Computed values

Calculations on tetragonal Pb₂BiTaO₆ [P4/mmm, No. 123] (under 8 GPa) with MACE-MPA-0 (machine-learned potential) yield an atomic volume of 14.8 Å³ per atom.
With PET-OMat-S (machine-learned potential), we obtain for tetragonal ordered Hf₂Pt₂In₀.₅Ga₀.₅Sb [I-4, No. 82] an atomic volume of 21.2 Å³ per atom.